crystal & space group & system & method & remark & result \\
\hline
sinoite (Si$_2$N$_2$O) & - & (010) surface, film thickness 11.0 Å & DFT (PBE) & - & calculated VBM–CBM gap 3.5 eV \\
CrCuF$_4$ & #65 & (100) surface, film thickness 13.5 Å & DFT (PBEsol) & - & surface energy 1.1 J/m² \\
SnCuO$_2$ & #99 & two-dimensional structure, 1 monolayer & r2SCAN+D3(BJ) & - & cleavage energy 0.3 J/m² \\
LaLu & #187 & (11-20) surface, film thickness 10.6 Å & DFT (PBEsol) & - & work function φ 2.9 eV \\
ZrHfO$_4$ & #59 & (100) surface, film thickness 5.4 Å & PET-OMat-S (machine-learned potential) & - & surface energy 1.7 J/m² \\
BaCaGa4O8 & Imm2 & Cl substituting for O (site 1 of 3), 6.25% Cl & DFT (PBEsol) & - & lattice constant a 8.333 angstrom; lattice parameter b 9.299 angstrom; unit-cell parameter c 5.287 angstrom; mean dopant-site bond length (CN = 2) 2.350 angstrom; change in cell volume per atom 5.661 % \\
K3Pd6RbTe8 & C2 & - & DFT (PBE) & - & atomic volume 32 Å³ per atom \\
Bi$_4$P$_4$TeS$_5$ & #10 & - & DFT (PBE) & doubtful: it includes the strain energy of another functional's geometry & ΔE$_{mix}$ vs. R-3m Bi$_2$P$_2$Te$_3$ and R-3m Bi$_2$P$_2$S$_3$ 9.181 meV per atom \\